DFT results

r2SCAN+rVV10 predicts that one H2O molecule in ZrSiO4 in non-crystalline form (at one cell's bottleneck, in a ring of 2 Zr, 4 Si and 6 O atoms, centred 2.05 Å from the nearest atom of the undisturbed glass, closest contact H to O 1.90 Å, at the transition state) (remark: a learned potential made the glass; bonds of the glass change; for the intact gas, which may also react with the glass; one of the path's saddles is unconfirmed, so the barrier may be too low; a lower path may be missing) has a net AIM charge on the molecule of 0.01 e, a greatest distance between bonded atoms of the molecule of 0.975 Å, a maximum atomic displacement of the glass of 0.52 Å and an E_strain (glass) of 0.94 eV.